Q: What does MACE-MPA-0 (machine-learned potential) give for Sc₂ZnO₄ (R3m, No. 160)?
A: The polycrystalline shear modulus in the Voigt-Reuss-Hill approximation is 55.48 GPa, the polycrystalline Young's modulus (Hill) is 147.8 GPa, the elastic constant C11 is 238.9 GPa, the elastic constant C12 is 140.1 GPa, the elastic constant C13 is 89.30 GPa and the elastic constant C33 is 216.5 GPa.

Q: What does PET-OMat-S (machine-learned potential) give for InAl5P6 (R3)?
A: The polycrystalline shear modulus in the Voigt-Reuss-Hill approximation is 43.43 GPa, the polycrystalline Young's modulus (Hill) is 109.7 GPa, the elastic constant C11 is 139.6 GPa, the elastic constant C12 is 53.60 GPa, the elastic constant C13 is 36.58 GPa and the elastic constant C33 is 161.8 GPa.

Task: estimate the PET-MAD-S 1.6 (machine-learned potential) result for Nb2WMo (Fm-3m).
Answer: polycrystalline shear modulus in the Voigt-Reuss-Hill approximation 57.72 GPa, polycrystalline Young's modulus (Hill) 153.7 GPa, elastic constant C11 240.2 GPa, elastic constant C12 108.2 GPa, elastic constant C44 52.78 GPa and Poisson's ratio (Hill) 0.332

Q: What does PET-OMat-S (machine-learned potential) give for Hf₄GeSi (I422, No. 97)?
A: The polycrystalline shear modulus in the Voigt-Reuss-Hill approximation is 89.26 GPa, the polycrystalline Young's modulus (Hill) is 218.9 GPa, the elastic constant C11 is 233.8 GPa, the elastic constant C12 is 84.51 GPa, the elastic constant C13 is 81.02 GPa and the elastic constant C33 is 239.6 GPa.

Task: estimate the MACE-MPA-0 (machine-learned potential) result for Mg₄NbS₅ (I4/m, No. 87).
Answer: polycrystalline shear modulus in the Voigt-Reuss-Hill approximation 38.10 GPa, polycrystalline Young's modulus (Hill) 99.21 GPa, elastic constant C11 142.5 GPa, elastic constant C12 55.90 GPa, elastic constant C13 51.10 GPa and elastic constant C33 150.4 GPa

Task: estimate the rVV10 result for Y₄TeSe₃At₄ (Cm, No. 8).
Answer: polycrystalline shear modulus in the Voigt-Reuss-Hill approximation 5.65 GPa, polycrystalline Young's modulus (Hill) 15.77 GPa, highest zone-center phonon frequency of the computed cell 195.8 cm⁻¹ and Poisson's ratio (Hill) 0.396

Q: What does PET-MAD-S 1.6 (machine-learned potential) give for CdLaZnIn₂ (I-4m2, No. 119)?
A: The polycrystalline shear modulus in the Voigt-Reuss-Hill approximation is 20.28 GPa, the polycrystalline Young's modulus (Hill) is 55.30 GPa, the elastic constant C11 is 95.26 GPa, the elastic constant C12 is 51.12 GPa, the elastic constant C13 is 51.59 GPa and the elastic constant C33 is 110.1 GPa.

Q: What does DFT-PBEsol give for Hg₄Se₃Te (Pmm2, No. 25)?
A: The polycrystalline shear modulus in the Voigt-Reuss-Hill approximation is 13.96 GPa, the polycrystalline Young's modulus (Hill) is 38.22 GPa, the Poisson's ratio (Hill) is 0.369, the polycrystalline longitudinal elastic wave velocity v_l is 2.895 km s⁻¹, the polycrystalline shear wave velocity is 1.319 km s⁻¹ and the Debye temperature derived from elastic moduli is 142.2 K.

Q: What does SevenNet-0 (machine-learned potential) give for Co₂FePb (Fm-3m, No. 225)?
A: The polycrystalline shear modulus in the Voigt-Reuss-Hill approximation is 22.96 GPa, the polycrystalline Young's modulus (Hill) is 65.79 GPa, the elastic constant C11 is 177.4 GPa, the elastic constant C12 is 155.2 GPa, the elastic constant C44 is 37.14 GPa and the Poisson's ratio (Hill) is 0.433.

Q: What does DFT-PBEsol give for Nb₄InC₂P (P-6m2, No. 187)?
A: The polycrystalline shear modulus in the Voigt-Reuss-Hill approximation is 114.6 GPa, the polycrystalline Young's modulus (Hill) is 287.1 GPa, the elastic constant C11 is 325.8 GPa, the elastic constant C12 is 87.24 GPa, the elastic constant C13 is 151.3 GPa and the elastic constant C33 is 311.8 GPa.

Task: estimate the SevenNet-l3i5 (machine-learned potential) result for Gd6TeO12 (R-3).
Answer: polycrystalline shear modulus in the Voigt-Reuss-Hill approximation 61.47 GPa, polycrystalline Young's modulus (Hill) 160.3 GPa, elastic constant C11 215.5 GPa, elastic constant C12 105.0 GPa, elastic constant C13 89.56 GPa and elastic constant C33 224.6 GPa

Q: What does DFT (LDA) give for BiGaO₃ (R-3, No. 148)?
A: The polycrystalline shear modulus in the Voigt-Reuss-Hill approximation is 32.91 GPa, the polycrystalline Young's modulus (Hill) is 81.79 GPa, the elastic constant C11 is 197.1 GPa, the elastic constant C12 is 81.71 GPa, the elastic constant C13 is 36.49 GPa and the elastic constant C33 is 26.02 GPa.